Simulation summary

ωB97M-V/C-PCM//B3LYP-D4 gives the aqueous cleavage of the Si-O bond of Si(OSi(OH)3)2F-OSi(OH)3 (a cluster model of SiO2) by HF with H3O⁺ (1 M pre-complexed etchant, +3 explicit H2O, associative route) (remark: this method missed its lab check; the change with temperature is unreliable) a log10 of the Eyring rate constant per bond (s⁻¹) at 80 °C and 1 M preassociated etchant of -0.4. ωB97M-V/C-PCM//B3LYP-D4 predicts that the aqueous oxidation of the Si-Si bond of SiH(SiH3)2-SiH3 (a cluster model of silicon) by H2O2 with H3O⁺ (concerted oxidation pathway, 3 extra explicit waters, 1 mol L⁻¹ pre-associated etchant) (remark: this method missed its lab check; the change with temperature is unreliable) has a log10 of the Eyring rate constant per bond (s⁻¹) at 80 °C and 1 M preassociated etchant of -9.5.